* O vacancy with 2 N replacing 2 neighboring O near the a-SiO2/a-InGaZnO4 interface (model 2), 0.5 Å into the amorphous InGaZnO4 from interface 1: TASK (remark: one site in one model; the glass itself may hold the carrier; the same calculation in HSE06 missed its lab check) transition level above valence band of amorphous InGaZnO4 (+1/0) 0.70 eV